Calculated properties

* As$_{4}$Li$_{6}$LuY (C2/m): rSCAN (remark: doubtful: it includes the strain energy of another functional's geometry) mixing energy relative to Li$_{3}$YAs$_{2}$ and Li$_{3}$LuAs$_{2}$ in the P$\bar{3}$m1 structure 0.990 meV/atom